{"formula": "manganese solute at the Σ7 CSL symmetric tilt boundary (321)[-111] in fcc rhodium", "case": "Rh-site substitution, d = 3.4 Å from the GB plane, GB area per solute 0.81 nm²", "xc": "r2SCAN meta-GGA", "remark": "this method missed its lab check", "dopant or impurity segregation energy, bulk Rh substitutional site as zero (negative if trapped) [eV]": -0.07}